{"compound": "MgCuLaSe3 (101)", "space_group": "P21/m, monoclinic", "system": "outermost layer Se, subsurface Mg", "method": "r²SCAN", "surface relaxation Δz of the outer Se atoms (relative to the slab center, outward positive) [angstrom]": -0.05}
{"compound": "B2 TlTm (111)", "system": "outermost layer Tl, subsurface Tm and, on the other side, outermost layer Tm, subsurface Tl", "method": "r²SCAN", "average surface energy of the two slab faces [J m⁻²]": 0.96, "average of the principal surface stresses (mean of both faces, tension positive) [N/m]": 1.4}
{"compound": "orthorhombic PdS2", "system": "O_S center, in the growth that favours it most", "method": "r2SCAN+rVV10 with HSE06 band edges", "charge-state 0 formation energy (EF at the VB maximum) [eV]": 1.24, "charge-state -1 formation energy (EF at the VB maximum) [eV]": 2.39}
{"compound": "Cs4Mg3H10", "space_group": "Cmce", "system": "Tb on Mg's site, site 8f at 0 0.12 0.84, in equilibrium with the phases into which the crystal would decompose", "method": "r2SCAN with HSE06 band edges", "midgap formation energy [eV]": 0.72}
{"compound": "Sn3O4", "space_group": "P21/c, monoclinic", "system": "Cl_O center, site 4e at 0.23 0.68 0.5", "method": "HSE", "ε(+/0) − Ev [eV]": 2.19, "Ec − ε(+/0) [eV]": 0.32, "ε(0/-) − Ev [eV]": 2.43, "Ec − ε(0/-) [eV]": 0.07}
{"compound": "Hg5O4Cl2", "space_group": "Ibam", "system": "(130) surface, ending in Cl (out of Hg2Cl) over Cl, HgO2, 2 O, Hg, 2 Hg (out of Hg2Cl) and 2 Hg", "method": "r²SCAN", "energy of filled surface states above the top of the valence band [eV]": 0.13, "mean of the two principal surface stresses (tension positive) [N/m]": 0.7}
{"compound": "ordered Ga0.5Al0.5Sb", "space_group": "P-4m2, tetragonal", "system": "H_i center, in the growth that favours it most", "method": "r2SCAN+rVV10 with HSE06 band edges", "charge-state +1 formation energy (EF at the VB maximum) [eV]": 1.51, "charge-state 0 formation energy (EF at the VB maximum) [eV]": 2.27, "charge-state -1 formation energy (EF at the VB maximum) [eV]": 2.34}
{"compound": "ordered Ge0.125Si0.875 (100)", "space_group": "P-43m, cubic", "system": "outermost layer 2 Si, subsurface 2 Si and 2 Si, from the bulk band edges", "method": "r²SCAN", "CBM depth below vacuum [eV]": 4.32}
{"compound": "GaAs", "system": "Cl migration by the interstitial mechanism, zinc-blende, charge +1", "method": "RPA+ on r2SCAN's orbitals", "remark": "not checked against measurements", "activation energy for 3D migration [eV]": 1.13}
{"compound": "MgZnSe2", "space_group": "I-42d", "system": "Se vacancy", "method": "r2SCAN+rVV10 with HSE06 band edges", "zero-phonon line energy E_ZPL for capture of an electron by the defect with charge +1 [eV]": 1.67, "lattice reorganization energy λ (e⁻ capture, initial q = +1) [eV]": 1.17, "average phonon energy for electron capture in charge state +1 [meV]": 16, "lower-bound Huang-Rhys factor for capture of an electron by the defect with charge +1": 75.1, "classical ΔEb for nonradiative electron capture at charge +1 [eV]": 0.05}
{"compound": "TaZnO3F", "space_group": "P-1, triclinic", "system": "O_F center", "method": "r2SCAN with HSE06 band edges", "remark": "further charges may be stable", "unpaired electron count at charge 0": 1, "unpaired electron count at charge -1": 0.00}
{"compound": "Sr2Cu3O5", "space_group": "Cmmm", "system": "Sr migration by the interstitial mechanism, charge: 2, path: the easiest", "method": "r2SCAN on a learned potential's paths", "migration barrier Em [eV]": 1.55}
{"compound": "In3SeS3 (110)", "space_group": "I-43m, cubic", "system": "outermost layer a half-occupied layer of In2Se2S2, subsurface In3SeS3", "method": "r²SCAN", "mean of the two principal surface stresses (tension positive) [N/m]": 0.4}
{"compound": "theta-Al2O3", "system": "Va_Al–H_i pair", "method": "HSE", "remark": "v_Al–H_i(-4) may not be converged; shallow levels aren't counted", "lowest stable charge state [e]": -4}
{"compound": "zircon-type HfSiO4", "system": "P_Si–P_Si pair", "method": "r²SCAN", "remark": "some electrons of P_Si–P_Si(-4) may be the host's own; P_Si–P_Si(-4) may not be converged", "metastable ε(3-/4-) − Ev [eV]": 5.36}
{"compound": "ordered MgTe0.25Se0.75", "space_group": "R3m, rhombohedral", "method": "r2SCAN+rVV10 with HSE06 band edges", "p-type pinning energy E_pin(p) − E_VBM [eV]": -0.10, "n-type Fermi-level limit below the conduction band edge [eV]": -0.61}